Calculated properties

Calculations on CaLaGaO4 [Pnma] with r2SCAN shifted to the HSE06 gap yield a refractive index n_a at 589 nm of 1.85, a refractive index along the b axis at 589 nm of 1.84 and a n (E ∥ c, λ = 589 nm) of 1.84.